compound; system; method; d_min(Co_ads-Co_surf) [Å]; shortest Co-Al distance (adsorbate Co, surface Al) [Å]; shortest C-Co distance (adsorbate C, surface Co) [Å]; shortest C-Al distance (adsorbate C, surface Al) [Å]; shortest O-Al distance (adsorbate O, surface Al) [Å]; shortest N-Co distance (adsorbate N, surface Co) [Å]
Co(CO)3(NO) adsorbed on Al/Co-terminated CoAl(110) precovered with 4.4 CO per nm²; 0.91 nm² cell; rev-vdW-DF2; 2.56; 2.90; 1.80; 2.31; 1.98; 1.75